Calculated properties

Co(iPr-amd)2 plus Si₂H₆ thermal ALD route to Co on Co(0001), precursor dosed first, doses: 10 Pa for 2 s then 100 Pa for 10 s, with 5 s purges, iPr-amd: N,N'-diisopropylacetamidinate | a mean-field microkinetic model on rev-vdW-DF2 (worse than guessing on published processes) (remark: this model missed its lab check; the precursor already loosens a ligand as it lands; the model has no sink for the precursor's carbon, so any that stays limits growth; saturation is unsure, as dense layers rebuild the surface; no growth of Co, with solid SiC favoured; that may be false, as this functional puts deposition too far uphill) | net Co growth per cycle at 300 °C 0.00 atoms/nm² | net Co growth per cycle at 400 °C 0.00 atoms/nm²
thermal ALD of CoSi2 on Co/Si-terminated CoSi2(110) from Co2(CO)8, then SiH4, doses: 10 Pa for 2 s then 100 Pa for 10 s, with 5 s purges | a mean-field microkinetic model on optB88-vdW//rev-vdW-DF2 (worse than guessing on published processes) (remark: this model missed its lab check; growth from the precursor alone may be false; the model has no sink for the precursor's carbon, so any that stays limits growth; self-limited growth, with solid C favoured; the amount may depend on the film's assumed reach) | net Co growth per cycle at 100 °C 29 atoms/nm² | net Si growth per cycle at 100 °C 57 atoms/nm²